Simulation summary

BaLa₂FeS₅ (I4/mcm), point defect Al_Fe, substitution level 1/4 | SevenNet-l3i5 (machine-learned potential) | substitution energy -1.42 eV
ordered Hf₀.₂₅Zr₀.₇₅SSe (P3), point defect Sb_S (next to 1 Hf and 2 Zr), substitution level 1/12 | rMS-RPBEl (remark: doubtful: it includes the strain energy of another functional's geometry) | substitution energy 3.10 eV